Calculated properties

At the transition-state theory on optB88-vdW//r2SCAN+rVV10 level, the reaction OMe* + HfCl4 → Cl* + HfCl3(OMe) on (101) face of α-cristobalite (SiO2) bearing 4.9 OCH3 groups per square nanometer (surface cell area 1.63 nm², p = 10 Pa) (remark: r2SCAN+rVV10 missed its lab check on sticking probabilities) shows a Arrhenius activation energy of the reaction from the adsorbed state (250 °C) of 1.36 eV, a log10 of the rate constant of the reaction from the adsorbed state in s⁻¹ (250 °C) of -1.8, a log10 of the reverse rate constant in s⁻¹ (250 °C) of 8.3 and a log10 of the reaction probability per collision (250 °C) of -9.8.
According to transition-state theory on optB88-vdW//r2SCAN+rVV10, the reaction F* + Hf(NMe2)4 → NMe2* + HfF(NMe2)3 (Hf(NMe2)4 = tetrakis(dimethylamido)hafnium) on TiN(111), with a full layer of F in the places of the next N (0.93 nm² cell, gas at 10 Pa) (remark: r2SCAN+rVV10 missed its lab check on sticking probabilities; crowded by its periodic images; the saddle may be that of another motion) has a Arrhenius activation energy of the reaction from the adsorbed state (250 °C) of 1.74 eV, a log10 of the rate constant of the reaction from the adsorbed state in s⁻¹ (250 °C) of -6.1 and a log10 of the reaction probability per collision (250 °C) of -18.0.
At the transition-state theory on optB88-vdW//r2SCAN+rVV10 level, the reaction Hf(NMe2)4 → C8H23HfN4* + H* (by C-H scission; Hf(NMe2)4 = tetrakis(dimethylamido)hafnium) at a full inhibitor layer of benzenethiol (bound by PhSH → C6H5S* + ½ H2; 1.9 per nm²), less one molecule per cell, on clean ruthenium (0001) surface (surface cell area 1.57 nm², p = 10 Pa) (remark: not checked against measurements; with estimated vibrations) shows a Arrhenius activation energy of the reaction from the adsorbed state (250 °C) of 0.46 eV, a log10 of the rate constant of the reaction from the adsorbed state in s⁻¹ (250 °C) of 8.6, a log10 of the reverse rate constant in s⁻¹ (250 °C) of 7.1 and a log10 of the reaction probability per collision (250 °C) of 0.0.
At the transition-state theory on ωB97M-V//r2SCAN+rVV10 level, the reaction Hf(NMe2)4 → HfC8H24N4(H)* (in which the surface's O-H bond parts, with what it took from the surface in brackets; Hf(NMe2)4 = tetrakis(dimethylamido)hafnium) at a full inhibitor layer of octylphosphonic acid (bound by OctPO3H2 + OH* → PC8H17O3* + H* + H2O; 5.0 per nm²), less one molecule per cell, on amorphous HfO2 surface with an OH density of 6.7 nm⁻² (surface cell area 1.19 nm², p = 10 Pa) (remark: not checked against measurements; from a constrained structure, not a true saddle; one patch of a glass that a learned potential made; the reference layer relaxed to a lower form; with estimated vibrations) shows a Arrhenius activation energy of the reaction from the adsorbed state (250 °C) of 3.41 eV, a log10 of the rate constant of the reaction from the adsorbed state in s⁻¹ (250 °C) of -23.0 and a log10 of the reaction probability per collision (250 °C) of -35.2.
According to transition-state theory on r2SCAN+rVV10, the reaction [C4H9S]* + Mo(NtBu)2(NMe2)2 → NMe2* + [C4H9S]Mo(NtBu)2(NMe2) (Mo(NtBu)2(NMe2)2 = bis(tert-butylimido)bis(dimethylamido)molybdenum) at a full inhibitor layer of butanethiol (bound by BuSH → C4H9S* + ½ H2; 6.1 per nm²) on clean tungsten (110) surface (surface cell area 1.48 nm², p = 10 Pa) (remark: not checked against measurements; an inhibitor lifts off the surface, over an unknown barrier; from a constrained structure, not a true saddle; with estimated vibrations) has a Arrhenius activation energy of the reaction from the adsorbed state (250 °C) of 8.60 eV, a log10 of the prefactor of the reaction from the adsorbed state in s⁻¹ (250 °C) of 9.3, a log10 of the rate constant of the reaction from the adsorbed state in s⁻¹ (250 °C) of -73.6 and a log10 of the reaction probability per collision (250 °C) of -88.8.
At the transition-state theory on rev-vdW-DF2//r2SCAN+rVV10 level, the reaction Ru(PhEt)(Et-chd) → Ru(Et-chd)* + PhEt* (Ru(PhEt)(Et-chd) = (1-ethyl-1,4-cyclohexadiene)(ethylbenzene)ruthenium) at a full inhibitor layer of acetylacetone (enol) (bound by Hacac → C5H7O2* + ½ H2; 2.7 per nm²), less one molecule per cell, on clean copper (111) surface (surface cell area 1.48 nm², p = 10 Pa) (remark: not checked against measurements; from a constrained structure, not a true saddle; the inhibitors move aside, over an unknown barrier; with estimated vibrations) shows a Arrhenius activation energy of the reaction from the adsorbed state (250 °C) of 0.34 eV, a log10 of the rate constant of the reaction from the adsorbed state in s⁻¹ (250 °C) of 10.7, a log10 of the reverse rate constant in s⁻¹ (250 °C) of 10.7 and a log10 of the forward rate per site in s⁻¹, ignoring the reverse reaction (250 °C) of 3.8.